formula & system & theory & remark & ν̃_harm [cm⁻¹] \\
\hline
amorphous SiO2 with 4.1 OH per nm² & loss peak (mostly the rock of CH3 bonded to N) in the infrared difference spectrum (after less before, reacting groups only, field normal to the surface, 20 cm-1 line width) of the step O-H* + (O)2Hf(NEtMe)2* → (O)3Hf(NEtMe)* + HNEtMe (earlier: Hf(NEtMe)4 binds at O-H and loses NEtMe as HNEtMe, then the grafted group loses NEtMe as HNEtMe to another O-H), 1.5 nm² cell & r²SCAN+rVV10 & such values missed their lab check in r2SCAN+rVV10; one small patch, and a learned potential made the glass; the product may have lower forms & 1233 \\